Simulation summary

Brittle cleavage along a (0001) sheet of Ni solutes occupying Ru lattice sites in Ru (P63/mmc) (3.95 Ni atoms/nm² (1 per 4 primitive surface cells), charge-neutral supercell, cleaved between atomic layers 2.13 Å apart, Ni on the relaxed cleavage surface) was studied in r²SCAN, where its net Bader charge of nickel equals -0.01 e, its minimum Ni-Ru distance equals 2.544 Å and its Ni height above the topmost host atom equals -0.01 Å.
Within r²SCAN, an isolated Ni atom dissolved in borosilicate glass (B/Si = 4/15) (charge state -1, averaged over the lowest-energy site in each cell) (remark: the glass is a bond-switching model) is found to have a QB(Ni) of 0.21 e and a net spin moment of 1 μ_B.
A nickel interstitial in IrSi (Pnma) was studied in r²SCAN, where its net Bader charge of nickel equals -0.62 e, its μ(Ni) equals 0 μ_B, its relaxation volume equals 9.8 Å³, its minimum Ni-Si distance equals 2.16 Å and its minimum Ni-Ir distance equals 2.54 Å.
Within r²SCAN, amorphous AlN with one added Ni atom (charge: +1, configurational average over supercells) (remark: a learned potential made the glass) is found to have a Bader charge of Ni at the start of migration of 0.28 e, a M_tot at the migration IS of 1 μ_B, a dNN(Ni) in the initial state of migration of 1.82 Å and a strain energy of the amorphous host at the initial state of the hop of 1.34 eV.
an extra Ni atom in densified amorphous SiO2 (charge +3, mean over cells' lowest sites) was studied in r²SCAN (remark: the glass is a bond-switching model; charge or spin leaves the guest in some cells; an electronic state is unsure), where its QB(Ni) equals 1.42 e and its net spin moment equals 3 μ_B.
amorphous GeO2 with one added Ni atom (charge: 0, configurational average over supercells) was studied in r²SCAN (remark: a learned potential made the glass; charge or spin leaves the guest in some cells; an electronic state is unsure), where its Bader charge on the nickel (Ni) atom at the migration transition state equals 0.80 e, its total magnetic moment at the transition state of migration equals 1 μ_B, its nearest-neighbour distance of Ni at the migration saddle point equals 2.00 Å and its E_strain of the glass (transition state of migration) equals 2.12 eV.
Within r²SCAN, a nickel dopant on a silicon site in RuSi (Pm-3m) is found to have a net Bader charge of nickel of 0.20 e, a μ(Ni) of 0.88 μ_B, a relaxation volume of -1.6 Å³, a minimum Ni-Ru distance of 2.57 Å and a minimum Ni-Si distance of 2.86 Å.